First-principles data

Crystal & Space group & Theory & Mean Be-site bond distance (CN = 4) [Å] \\
\hline
BeHgZn2S3Se & Cm & HSE06 & 2.224 \\